First-principles data

PBEsol on r2SCAN geometries run on metal-insulator-metal stack (amorphous Al₂O₃, Mo(110) electrodes, O excess of 6.2 atoms/nm²), model's only Mo atom bonded to ten Mo and one O in the electrode in a stack (remark: atoms' shifts narrowly missed their lab check; one small model of the interface; the stack has a lower, rebuilt form) finished: Mo 3d initial-state BE shift from the mean line within the electrode = 0.14 eV
PBEsol on r2SCAN geometries run on monoclinic HfO2(010) between Mo(110) electrodes, model's only Mo atom bonded to nine Mo and one Hf in the electrode in a stack (remark: atoms' shifts narrowly missed their lab check; one small model of the interface) finished: Mo 3d initial-state BE shift from the mean line within the electrode = -0.10 eV